Compound	Space group	System	Method	Result
CoCu	C2/m	-	AM05	density of electronic states g(E) within roughly 0.2 eV on either side of the Fermi level 0.847 states/eV per atom; mean carrier speed at the Fermi energy 3.004 10⁵ m/s; spin polarization P close to the Fermi level -60.08 %; largest local magnetic moment (spin contribution) 1.496 μB
elemental tantalum	-	(110)-cut slab, approx. thickness 14 Å, W instead of the outermost Ta	DFT-PBEsol	density of electronic states g(E) within roughly 0.2 eV on either side of the Fermi level 1.144 states/eV per atom
Al5Cu2Ni3(110) surface	P4/mmm	8.3 Å thick	WC	density of electronic states g(E) within roughly 0.2 eV on either side of the Fermi level 0.395 states/eV per atom
gallium monoselenide	P6_3/mmc	-	DFT-PBE	density of electronic states g(E) within roughly 0.2 eV on either side of the Fermi level 0.301 states/eV per atom; mean carrier speed at the Fermi energy 7.975 10⁵ m/s